Calculated properties

With r²SCAN+rVV10//rev-vdW-DF2, we obtain for the H-transfer step from adsorbed CH3C(C)CHC(CH3)CH2O to the Ru(10-11) surface, CH3C(C)CHC(CH3)CH2O* → CH3C(C)CHC(CH3)CHO* + H* (remark: not checked against measurements) a reaction energy at infinite separation of the adsorbed species of -0.89 eV. With RPBE//rev-vdW-DF2, we obtain for the H-transfer step from adsorbed CH2CCHCCH2 to the Mo(111) surface, CH2CCHCCH2* → CH2CCHCCH* + H* (remark: not checked against measurements) a reaction energy at infinite separation of the adsorbed species of -0.12 eV.